DFT results

Compound & Symmetry & System & Theory & Remark & Result \\
\hline
Mg$_2$HgCdS$_4$ & I$\bar{4}$2m, #121 & temperature: 300 & Boltzmann equation in r²SCAN & - & mean lattice thermal conductivity at 300 K by the Boltzmann equation in r2SCAN 3.85 W/(m K); lattice thermal conductivity in r2SCAN at 300 K in the worst direction 2.05 W/(m K); ratio of the lattice thermal conductivity in r2SCAN at 300 K in the best direction to that in the worst 2.3; mean width of the phonons, as a share of their frequency, in r2SCAN at 300 K 2.2 %; share of the lattice thermal conductivity that is tunnelling between modes at 300 K by the Boltzmann equation in r2SCAN 3.34 % \\
RbMoBr$_4$ & P2$_1$/c, #14 & temperature: 300 & Boltzmann equation in r²SCAN & without scattering by spins & mean lattice thermal conductivity at 300 K by the Boltzmann equation in r2SCAN 0.26 W/(m K); lattice thermal conductivity in its worst direction at 300 K by the Boltzmann equation in r2SCAN 0.15 W/(m K); ratio of the best direction's lattice thermal conductivity to the worst's at 300 K by the Boltzmann equation in r2SCAN 2.33 \\